crystal  method  atoms exchanged into the seed [%]
Au grown on −2%-strained Pd(100) at 380 K and a deposition rate of 0.2 ML/s  PBE hop and exchange barriers with kinetic Monte Carlo  0.0
Cu grown on −2%-strained Pd(100) at 485 K and a deposition rate of 10 ML/s  PBE hop and exchange barriers with kinetic Monte Carlo  0.2